First-principles data

monoclinic CrFeBr$_4$ [Cm, no. 8]; LAK (remark: doubtful: it includes the strain energy of another functional's geometry); formation energy: -1.02 eV per atom
orthorhombic ordered AlP$_{0.25}$As$_{0.5}$Sb$_{0.25}$ [Amm2, no. 38]; PBE; formation energy: -0.40 eV per atom